Simulation summary

InN (indium(III) nitride) [F-43m], (110) surface, 10.6 Å slab / DFT (PBE) / ionization potential 5.19 eV
B2 CuPd [Pm-3m] / DFT (PBE) (remark: doubtful) / density of states within about 0.4 eV of the Fermi level 0.645 states/eV per atom
Mn-Fe-Ni compound MnFe2Ni3 [P2/m] / DFT (PBEsol) / lattice constant a 4.318 Å / lattice constant b 2.461 Å / lattice constant c 6.078 Å / density 8.809 g/cm³ / mean distance to the nearest neighbour 2.448 Å / β of the conventional cell 90.67 °
YScN2 (yttrium scandium nitride) [P4/mmm], neutral vacancy on the yttrium sublattice (V_Y), 32-atom supercell / DFT (r2SCAN) / mean outward shift of the defect site's first shell of neighbours 0.100 Å / largest shift of a host atom 0.113 Å
SiGe (001) [C2/c], 11.1-Å-thick slab passivated with hydrogen / DFT-LDA / ionization potential 4.92 eV
Na4TeO5 [P-1] / HSE06@PBE / calculated band gap 3.60 eV
MoRuN2 (molybdenum ruthenium nitride) [P63/mmc], neutral vacancy on the ruthenium sublattice (V_Ru), 32-atom supercell / rSCAN / density of states within about 0.4 eV of the Fermi level 0.624 states/eV per atom
YC6 (yttrium carbide) [P63/mmc], neutral native carbon interstitial (C_i), 42-atom simulation cell, C-rich chemical potentials / DFT (PBE) (remark: doubtful: it includes the strain energy of another functional's geometry) / formation energy 2.55 eV
YPtCd [I4mm], neutral Cd vacancy, 27-atom cell / DFT-LDA / density of states within about 0.4 eV of the Fermi level 0.401 states/eV per atom
RbK5F6 [C2/m] / PET-MAD-S 1.6+D3(BJ) (machine-learned potential) / formation energy -3.00 eV per atom
L11 NiCu (11-20), 5.0 Å slab / DFT (PBEsol) / surface energy 2.41 J/m²
Ge3Si (10-10) [P63mc], 10.3-Å-thick slab passivated with hydrogen / DFT (PBEsol) / ionization potential 4.41 eV